Compound  Space group  Method  Remark  Result
CuAu(101) deposited on cuprite-structured Cu₂O(111)  -  r2SCAN+rVV10 with HSE06 band edges  -  Φ_Bn 1.11 eV
Cu₂SnTe₃(010)/Ba₂CaWO₆(112) interface  -  r2SCAN+rVV10  -  shortest interfacial contact distance 1.92 Å; interface dipole potential step ΔV 0.616 eV
Cmcm TaB(010) on Fm-3m NaCl(110)  -  r2SCAN+rVV10  -  shortest interfacial contact distance 2.57 Å
Ba₂MgWO₆(111)/MoSe₂(0001) interface  -  r2SCAN+rVV10  -  work of separation 0.457 J/m2; shortest interfacial contact distance 3.04 Å; interface dipole potential step ΔV -0.326 eV
MoC(10-10) on top of SnO(001), coincidence cell 2  -  r2SCAN+rVV10 with HSE06 band edges  this method failed a lab check: a barrier's change between two metals on one substrate  Φ_Bn -0.268 eV; Φ_Bp 0.510 eV
Na-doped Al at 600 K  -  r²SCAN  -  grain-boundary segregation free energy ΔG_seg -0.841 eV; segregation energy at the most favorable site -0.920 eV; solute relaxation volume 9.49 Å³
cubic TaN(100)/Zr₂N₂S(0001) interface  -  r2SCAN+rVV10  -  shortest interfacial contact distance 2.11 Å; interface dipole potential step ΔV -1.05 eV
I4/mmm Ca4Sb2O(001) on I-42d AgGaTe2(101)  -  r2SCAN+rVV10  -  work of separation 0.548 J/m2; shortest interfacial contact distance 2.70 Å; interface dipole potential step ΔV -0.647 eV
Al₆Ge₅(10-11)/Ta₃N₅(001) junction  -  r2SCAN+rVV10 with HSE06 band edges  -  valence band offset (Al₆Ge₅ relative to Ta₃N₅) 2.03 eV; conduction band offset (Al₆Ge₅ relative to Ta₃N₅) 0.597 eV
In₀.₃₇₅Ga₀.₆₂₅As₀.₃₁₂₅P₀.₆₈₇₅/AlAs interface, coherently strained to (001)-oriented GaAs  -  HSE06 with spin–orbit coupling  -  conduction band offset (AlAs relative to In₀.₃₇₅Ga₀.₆₂₅As₀.₃₁₂₅P₀.₆₈₇₅) 0.0632 eV; valence band offset (In₀.₃₇₅Ga₀.₆₂₅As₀.₃₁₂₅P₀.₆₈₇₅ relative to AlAs) 0.297 eV; computed band gap of In₀.₃₇₅Ga₀.₆₂₅As₀.₃₁₂₅P₀.₆₈₇₅ 1.61 eV; computed band gap of AlAs 1.97 eV
BeTe(110)/HfGeTe₄(010) junction  -  r2SCAN+rVV10 with HSE06 band edges  -  valence band offset (BeTe relative to HfGeTe₄) -0.124 eV; conduction band offset (BeTe relative to HfGeTe₄) 1.61 eV
Al(100)/SiB₃(100) interface  -  r2SCAN+rVV10  this method failed a lab check: work of separation  work of separation 2.59 J/m2
Fe(110) deposited on X2 oxyorthosilicate-structured Y₂SiO₅(001)  -  r2SCAN+rVV10 with HSE06 band edges  -  Φ_Bn 2.90 eV
Ni(100) on top of SrTiN₂(001)  -  r2SCAN+rVV10 with HSE06 band edges  this method failed a lab check: a barrier's change between two metals on one substrate  Φ_Bn 0.895 eV; Φ_Bp 1.02 eV
TiN(001) deposited on Hf-terminated orthorhombic perovskite-structured SrHfO₃(101)  -  r2SCAN+rVV10  this method failed a lab check: a work of adhesion's change between two substrates  work of separation 2.52 J/m2; work of adhesion W_ad (at most 2γ_metal) 2.52 J/m2
R-3m KLaTe2(10-14) on Fm-3m SrTe(100)  -  r2SCAN+rVV10  -  work of separation 0.801 J/m2; shortest interfacial contact distance 3.26 Å; interface dipole potential step ΔV 0.286 eV
Ga₂HV₆  I4/mmm  r2SCAN+rVV10  -  interfacial adhesion work W_adh with Zn(0001) at the r²SCAN+rVV10 level 3.32 J/m2
Al(111)/Cu₂SiS₃(010) interface  -  r2SCAN+rVV10  this method failed a lab check: work of separation  work of separation 0.919 J/m2
K₀.₅Na₀.₅Ta₀.₅Nb₀.₅O₃/Bi₀.₅Y₀.₅ScO₃ interface, coherently strained to (001)-oriented SrTiO₃  -  a dielectric-dependent hybrid with spin–orbit coupling  this method failed a lab check: barrier for electrons  conduction band offset (Bi0.5Y0.5ScO3 relative to K0.5Na0.5Ta0.5Nb0.5O3) 1.72 eV
Sc₂Se₃(001)/YAlO₃(001) interface  -  r2SCAN+rVV10  -  work of separation 1.45 J/m2; shortest interfacial contact distance 2.10 Å; interface dipole potential step ΔV 1.10 eV
cubic C(100)/HfO₂(001) [Pbca] interface  -  r2SCAN+rVV10  -  work of separation 2.52 J/m2; shortest interfacial contact distance 1.41 Å; interface dipole potential step ΔV 1.07 eV
P21/c Mg3P2O8(011) on P2/c ZnWO4(110), fit 2  -  r2SCAN+rVV10  -  work of separation 0.612 J/m2; shortest interfacial contact distance 1.83 Å; interface dipole potential step ΔV 0.249 eV
1L-GeI₂/1L-In2Se3-up  -  r2SCAN+rVV10 with HSE06 band edges  -  conduction band offset (GeI₂ relative to In₂Se₃-up) 1.73 eV
cubic ZrO₂(110)/Cs₂SnCl₆(110) interface, coincidence cell 2  -  r2SCAN+rVV10  -  work of separation 0.374 J/m2; shortest interfacial contact distance 2.69 Å; interface dipole potential step ΔV -0.372 eV